Simulation summary

Formula	Symmetry	Theory	Directionally averaged hole effective mass (harmonic mean) [mₑ]
ordered Na0.75Li0.25GaS2	P-4	LDA	0.603